First-principles data

1. Cs2Ga2GeAs4 (Ibam): DD-RSH-CAM with spin-orbit coupling computed band gap Eg 1.63 eV
2. B2O3 (P212121): r2SCAN+rVV10 computed band gap Eg 5.86 eV [measured: B2O3 (amorphous): optical gap = 7.2 eV (UV absorption edge)]
3. Br4FeNa2 (Cmmm): HSE06 computed band gap Eg 3.77 eV
4. AgIn3Te5 (P1): HSE06 computed band gap Eg 1.29 eV [measured: AgIn3Te5 (sphalerite, F-43m): band gap = 1.1 eV]
5. F6IrSc (R-3): HSE06 computed band gap Eg 4.24 eV
6. monoclinic MnNaO2: PBEsol computed band gap Eg 1.44 eV
7. BaCd2TlSb3 (Imm2): HSE06 computed band gap Eg 0.41 eV
8. BeF3Tl (P-62m): HSE06 computed band gap Eg 5.36 eV
9. low-cristobalite AlPO4 (C2221): GW (G0W0 from r2SCAN) computed band gap Eg 9.50 eV [measured: AlPO4 (phase not stated): optical gap = 8.1 eV]
10. AsFeO4 (P-421m): r2SCAN+U computed band gap Eg 1.86 eV
11. B2BeC2Li (P63/mmc): r2SCAN computed band gap Eg 0.00 eV
12. Ba5Ga4Se10 (Fmm2): HSE06 computed band gap Eg 2.84 eV
13. LaO6Sr2V (Cmc21): HSE06 computed band gap Eg 4.11 eV
14. CaGeHg (P63mc): r2SCAN computed band gap Eg 0.00 eV
15. GeNiO6Te (R3): HSE06 computed band gap Eg 2.28 eV
16. AcLuO6W (P-31c): HSE06 computed band gap Eg 4.70 eV
17. BaHf2O6Ra (P4/mmm): HSE06 computed band gap Eg 5.20 eV
18. Zn3Al2Sb2Te3 (C2): HSE06 computed band gap Eg 2.19 eV
19. CdCsLaTe3 (Cmcm): HSEsol computed band gap Eg 2.34 eV
20. BiTiSbO6 (P312): HSE06 computed band gap Eg 3.09 eV
21. HKO (Cmc21): HSE06 computed band gap Eg 5.60 eV
22. CuO8Pt5 (P-4m2): PBEsol computed band gap Eg 0.00 eV
23. Br9N2Rb3 (P4/mmm): HSE06 computed band gap Eg 2.59 eV
24. Cs3NiO6 (C2/c): r2SCAN+U computed band gap Eg 0.83 eV
25. BaPdRuSb2 (P4/nmm): r2SCAN computed band gap Eg 0.00 eV
26. CuFe2La4O12 (P-1): r2SCAN+U computed band gap Eg 0.00 eV
27. Ca2(BH4)3Cl (C2221): an optimally tuned hybrid computed band gap Eg 8.75 eV
28. Hf2S3Te (P-3m1): rev-vdW-DF2 computed band gap Eg 0.00 eV
29. Ba2BrP (R-3m): r2SCAN computed band gap Eg 1.51 eV
30. As3Be3CuNa2 (Imm2): r2SCAN+rVV10 computed band gap Eg 0.72 eV
31. Li7NbO6 (R3): HSE06 computed band gap Eg 5.36 eV
32. Ta3C2 (R-3m): r2SCAN+rVV10 computed band gap Eg 0.00 eV